Simulation summary

Within r2SCAN+rVV10, C10H24CdCl2N4S2 [P-1] is found to have a formation energy per atom of -0.3 eV atom⁻¹.
Within DFT-r2SCAN, ZrGe2 [Fddd] (remark: metallic, and in good metals electrons carry most of the heat) is found to have a Wiedemann–Franz electronic thermal conductivity at 300 K of 44 W/m-K, a bulk-to-shear modulus ratio of 1.35, a longitudinal sound velocity of 5.71 km/s, a S-wave velocity VS of 3.49 km/s, an average speed of sound of 3.85 km/s, a ΘD of 437 K and a minimum phonon thermal conductivity of 1.0 W/m-K.
Zn2GaAl2 [C2/m] was studied in DFT-r2SCAN, where its imaginary dielectric function ε2 (interband only) at 0.5 eV equals 157, its imaginary dielectric function ε2 (interband only) at 0.75 eV equals 112, its imaginary dielectric function ε2 (interband only) at 1 eV equals 76, its imaginary dielectric function ε2 (interband only) at 1.25 eV equals 47, its imaginary dielectric function ε2 (interband only) at 1.5 eV equals 31 and its imaginary dielectric function ε2 (interband only) at 2 eV equals 22.
Within DFT-r2SCAN, Mn2Co3Zn [Cmmm] is found to have an unscreened intraband plasma energy of 4.56 eV, a smallest principal value of unscreened ħω_p of 4.19 eV, a position of the lowest plasmon resonance of 14.99 eV, an absorptance averaged over the solar spectrum in the opaque limit of 43 %, a daylight transmittance of a 10 nm film of 24 % and a hyperbolic bandwidth of 0.00 eV.
Within DFT-r2SCAN, Y4Mg3In [R-3m] is found to have a reflectance at a wavelength of 450 nm of 53 %, a reflectance at a wavelength of 550 nm of 53 %, a reflectance at a wavelength of 633 nm of 51 % and a reflectance at a wavelength of 650 nm of 51 %.
Within r2SCAN+rVV10, NH4AlF4 [P42/mbc] is found to have an in-plane (ab) electron effective mass of 0.53 m_e and a c-axis electron effective mass of 0.55 m_e.
Y6Cu2Ag [Immm] was studied in DFT-r2SCAN, where its number of 4d electrons per yttrium atom in filled states equals 2.1, its occupied Y 4d band center relative to the Fermi level equals -1.27 eV, its number of 3d electrons per copper atom in filled states equals 9.7, its occupied Cu 3d band center relative to the Fermi level equals -3.42 eV, its number of 4d electrons per silver atom in filled states equals 9.7 and its occupied Ag 4d band center relative to the Fermi level equals -5.00 eV.
Within r2SCAN+U, BaLuCo4O7 [Pna21] is found to have a bulk modulus B0 of 128 GPa.
C23H14N2 [P2_1] was studied in r2SCAN+rVV10, where its cell volume per atom equals 9 Å³/atom.
Cs2Pb2TeS2 [C2/m] was studied in r2SCAN shifted to the HSE06 gap + SOC, where its long-wavelength limit of the optical refractive index n∞ equals 2.59, its high-frequency dielectric constant equals 6.68, its Δn (long-wavelength limit) equals 0.857, its birefringence at 589 nm equals 0.120, its energy at which direct absorption first reaches 1 per micrometre equals 1.39 eV and its calculated E_onset − Eg equals 0.21 eV.
Mg3Ag3Zn2 [Immm] was studied in DFT-r2SCAN, where its 400–700 nm absorption cross section per volume of a sphere in water in the small-particle limit equals 11 μm²/μm³ and its 700–1350 nm absorption cross section per volume of a sphere in water in the small-particle limit equals 3.1 μm²/μm³.
BaPtIrO6 [P312] was studied in DFT-HSE06, where its calculated minimum vertical gap between the valence and conduction bands equals 1.51 eV.